Calculated properties

Q: What does RPBE//r2SCAN+rVV10 give for the etch step *Al + *OH + HBr(g) → *Al-Br + H2O(g) (HBr turning OH into H2O) on amorphous Al2O3 with 7.2 OH per nm² (1.11 nm² cell) (remark: not checked against measurements; a better way to the gas may need less; one patch of a glass that a learned potential made; other bonds change too; the surface is metastable, as it has a lower form)?
A: The E_des(product) is 0.01 eV.

Task: estimate the transition-state theory on RPBE//r2SCAN+rVV10 result for the reaction O-MoCl4* + H2O → O-MoCl3(OH)* + HCl (co-reactant's ligand exchange; following O-H* + MoCl5 → O-MoCl4* + HCl; the grafted Mo is bonded to one O of the surface) on OH-terminated α-cristobalite SiO₂(101), 4.9 single SiOH/nm² (surface supercell of 1.63 nm²) (remark: r2SCAN+rVV10 missed its lab check on barriers; a lower path may exist; the products lie above the transition state).
Answer: log10 of the rate coefficient in s⁻¹ for crossing the barrier out of the adsorbed state at 400 °C 6.9

Task: estimate the RPBE//rev-vdW-DF2 result for an adlayer of atomic Cl on Si-terminated PtSi(011) (axes b < a < c) (A = 1.58 nm²) (remark: not checked against measurements).
Answer: ΔEf per adsorbate at 7.6 nm^-2 vs. Cl₂(g), mean -1.62 eV

Task: estimate the r2SCAN+rVV10 result for methoxo(methyl)bis(methylcyclopentadienyl)hafnium adsorbed on a full inhibitor layer of butanethiol (bound by BuSH → C4H9S* + ½ H2; 6.1 per nm²), less one molecule per cell, on bare Cu(111) (1.48 nm² cell) (remark: not checked against measurements).
Answer: non-dissociative adsorption energy (negative if bound) -0.66 eV

Task: estimate the DD-RSH-CAM result for an Al-for-Mo substitution (Al_{Mo}) in 3R-MoS₂ (space group R3m).
Answer: dNN(Al–S) at q = 0 2.39 angstrom, Δr(Al) from the lattice site, q = 0 0.01 angstrom, dNN(Al–S) at q = -1 2.38 angstrom, Δr(Al) from the lattice site, q = -1 0.01 angstrom, dNN(Al–S) at q = -3 2.37 angstrom and Δr(Al) from the lattice site, q = -3 0.00 angstrom

Q: What does HISS give for the C-on-Si substitutional center near the interface of SiO₂ with the polar basal planes of 4H-SiC (interface 1 (SiO₂ on the silicon face, (0001), of 4H-SiC), 0.8 Å into the 4H-SiC) (remark: one site in one model; the same calculation in HSE06 missed its lab check)?
A: The ε(0/-2) − E_VBM, 4H-SiC is 3.45 eV.

Task: estimate the hybrid DFT (HSE06) result for a Pt-for-Ga substitution (Pt_{Ga}) in monoclinic GaInO₄Zn (space group P2/m) (Ga/Zn row ordering, q = 0, S = 1/2, near-Cs symmetry).
Answer: total spin population on the Ga atoms 0.00 electrons, total spin population on the In atoms 0.00 electrons, total spin population on the O atoms 0.36 electrons, total spin population on the Pt atoms 0.61 electrons and total spin population on the Zn atoms 0.03 electrons

Q: What does DFT (r2SCAN) give for an O vacancy holding one H in amorphous Ga-Zn oxide (Ga:Zn = 1:2) (mean over sites) (remark: a learned potential made the glass; not checked against measurements)?
A: The ΔE_fill per H from H₂ gas, empty vacancy q = 0, filled vacancy q = +1, EF at CBM (negative = energetically favourable) is -0.35 eV and the ΔE_fill per H from H₂ gas, empty vacancy q = +2, filled vacancy q = +1, EF at CBM (negative = energetically favourable) is -0.84 eV.

Task: estimate the B2GP-PLYP-D3(BJ)//ωB97X-D3(BJ) result for the electron-induced breakup of a free CH₃OO molecule into structurally rearranged OCH₃⁺, a neutral oxygen atom and 2 outgoing electrons (parent molecule: methylperoxyl radical) (remark: not checked against measurements).
Answer: thermochemical threshold at 0 K 9.62 eV

Task: estimate the vdW-DF2 result for C2H6 adsorbed on bare Mo(110) (coverage 0.89 per nm², intact) (remark: the same calculation in r2SCAN+rVV10 missed its lab check).
Answer: ΔE_ads (negative means binding) -0.20 eV

Task: estimate the DFT (r2SCAN) result for the (11-27) twin boundary in WC-type TaN.
Answer: closest N-N contact distance 2.53 angstrom, d_min(N-Ta) 2.03 angstrom and closest Ta-Ta contact distance 2.71 angstrom

Task: estimate the r2SCAN-D4/SMD//B3LYP-D4 result for Si-N bond breaking by aqueous N(CH₃)₄⁺/OH⁻ etchant in the Si nitride model cluster SiF₃-N(SiH₃)₂ (with 3 extra water molecules treated explicitly, 1 mol L⁻¹ preassembled etchant, via an associative pathway) (remark: this method missed its lab check; the change with temperature is unreliable; ωB97M-V's Si-N barriers are far below those from measured etch rates).
Answer: log10 k (Eyring, per bond, k in s⁻¹, 80 °C, 1 M preassociated etchant) 2.3